First-principles data

Formula  System  Theory  Remark  Result
gas-phase reaction WH2Cp2 → WHCp2 + H  -  r2SCAN-D4//PBE0-D3(BJ)  not checked against measurements  reaction enthalpy at 298 K 303.9 kJ mol⁻¹
the gas-phase abstraction Al(CH3)2Cl + H → Al(CH2)(CH3)Cl + H2  -  PW6B95-D3(BJ)//ωB97X-D3(BJ)  -  enthalpy of reaction at 298 K -18.7 kJ mol⁻¹
gas-phase reaction AlH2(NMe2) → AlH3 + MeN=CH2  -  ωB97M-V//PBE0-D3(BJ)  not checked against measurements  reaction enthalpy at 298 K 191.4 kJ mol⁻¹; Gibbs free energy change of the reaction at 298 K and 1 bar 145 kJ mol⁻¹; Gibbs free energy change of the reaction at 500 K and 1 bar 114 kJ mol⁻¹; Gibbs free energy change of the reaction at 700 K and 1 bar 84 kJ mol⁻¹
gas-phase reaction RhCl(CO)2 → Rh(CO)2 + Cl  -  rev-vdW-DF2//PBE0-D3(BJ)  not checked against measurements  reaction enthalpy at 298 K 371.0 kJ mol⁻¹
the gas-phase protolysis TiBr4 + N2H4 → Ti(NH2NH)Br3 + HBr  -  PW6B95-D3(BJ)//ωB97X-D3(BJ)  the same calculation in ωB97M-V missed its lab check on transition metals' reaction enthalpies  enthalpy of reaction at 298 K 1.1 kJ mol⁻¹
the gas-phase abstraction Ir(MeCp)(chd) + H → Ir(cyclo[C(CH2)CHCHCHCH])(chd) + H2  chd: 1,3-cyclohexadiene  PW6B95-D3(BJ)//ωB97X-D3(BJ)  the same calculation in ωB97M-V missed its lab check on transition metals' reaction enthalpies  enthalpy of reaction at 298 K -52.7 kJ mol⁻¹
the gas-phase silylation Ni(acac)2 + Si2H6 → Ni(SiH3)(acac) + SiH3OC(CH3)(CHC(CH3)(O))  acac: acetylacetonate  ωB97M-V//ωB97X-D3(BJ)  not checked against measurements; a ground state's spin is unsure  enthalpy of reaction at 298 K 102.3 kJ mol⁻¹; ΔG_rxn (100 °C, 1 bar) 91.4 kJ mol⁻¹; ΔG_rxn (200 °C, 1 bar) 88.8 kJ mol⁻¹; ΔG_rxn (300 °C, 1 bar) 86.3 kJ mol⁻¹; ΔG_rxn (400 °C, 1 bar) 83.9 kJ mol⁻¹
gas-phase reaction SiCl3OCH(CH2N(CH3)2)(CH3) → SiCl3OC(CH2)(CH3) + HN(CH3)2  -  ωB97M-V//PBE0-D3(BJ)  not checked against measurements  reaction enthalpy at 298 K 82.3 kJ mol⁻¹